Simulation summary

Formula & Symmetry & Functional & Result \\
\hline
Ni3PtO & Pm-3m & r2SCAN & logarithmic derivative of the magnetic moment with respect to volume 2.38; bulk modulus (K) 171 GPa \\
TiTaNb4 & C2/m & r2SCAN & color coordinate L* 77; a* (CIELAB colour) 4; b* -2; C* value in CIELAB color space 4 \\
C4H2ClN3O2 & Pna21 & r2SCAN+rVV10 & average C Bader charge 0.73 e; average H Bader charge 0.16 e; average O Bader charge -0.48 e; average N Bader charge -0.71 e; average Cl Bader charge -0.16 e \\
HgZnTe2 & Cm & r2SCAN+rVV10 & hole effective mass along [010] 0.18 m0; effective mass of holes at 23° to the ab-plane normal 0.54 m0; effective hole mass 3° away from the [10−1] direction 1.4 m0 \\